DFT results

At the DFT (r2SCAN) level, K₂TbTmO₄ in P2/m, no. 10 shows a Tm–O nearest-neighbor distance of 2.26 angstrom, a Tb–O nearest-neighbor distance of 2.31 angstrom and a K–O nearest-neighbor distance of 2.76 angstrom.
At the r2SCAN+U level, Mn₇CrO₁₆ in P2/m, no. 10 shows an EFG Vzz (Cr) of 6.82 ×10²¹ V/m², a ηQ(Cr) of 0.09, a Cr quadrupolar coupling magnitude of 24.7 MHz and a max. NQR freq. (Cr) of 12.4 MHz.
At the DFT (r2SCAN) level, Ti3Nb2MoB4 in Amm2 shows an enthalpy of formation of -0.7 eV per atom.
According to DFT (r2SCAN), LiY4Se5 in I4/m has a real part of the dielectric function at 633 nm of -1.5 and an Im(ε) at 633 nm of 1.7.
At the r2SCAN+rVV10 level, Sb₂TeI in R3̄m, no. 166 shows a number of electrons in occupied 5s states per Sb atom of 1.9, an antimony 5s band centre (filled states only, valence band top at zero) of -9.10 eV, a number of electrons in occupied 5p states per Sb atom of 2.9, a number of electrons in occupied 5s states per Te atom of 1.9, a tellurium 5s band centre (filled states only, valence band top at zero) of -11.81 eV and a number of electrons in occupied 5p states per Te atom of 4.2.
At the DFT (r2SCAN) level, Y3Ag4Si4 in Immm shows a shear modulus of elasticity of 63.4 GPa, a Young's modulus of 157 GPa, a Poisson ratio of 0.24, a theoretical density of 6.36 g/cm3, a bulk modulus of 102 GPa and a universal anisotropy index (5G_V/GR + KV/KR − 6) of 0.11.
According to DFT (r2SCAN), RbK₂Al₃F₁₂ in R3̄m, no. 166 has an electron band mass of 0.58 mₑ.
According to r2SCAN+rVV10, Y₄N₃ in R3̄m, no. 166 has a ħω_p (intraband, unscreened) of 2.86 eV, a minimum unscreened ħω_p over polarizations of 1.32 eV, a lowest plasmon energy of 12.71 eV, a localised surface plasmon Q factor (−ε1/ε2) for 633 nm light of 0.26, a solar absorptance at zero transmittance of 57 % and a VLT (10 nm film) of 71 %.
According to DFT (r2SCAN), CuMnSnS4 in Imma has a number of electrons in occupied 5p states per Sn atom of 2.0, a number of electrons in occupied 3p states per S atom of 4.8 and an occupied S 3p band center relative to the Fermi level of -3.66 eV.
At the r2SCAN+U level, Ra2YCu2CoO7 in Pmmm shows a m*h,b of 0.39 mₑ and an effective hole mass parallel to a of 0.39 mₑ.
At the r2SCAN + spin-orbit coupling level, LiCd₂InSe₄ in Cm, no. 8 shows a depth of the split-off band below the valence-band maximum of 0.35 eV, a valence-band spin splitting of 7 meV, a coefficient α of the SOC-induced valence-band spin splitting of 0.34 eV Å and a SOC-induced conduction-band spin splitting of 0.00 meV.
At the DFT (r2SCAN) level, BiAm3Sn4O14 in R-3m shows an enthalpy of formation of -2.3 eV per atom.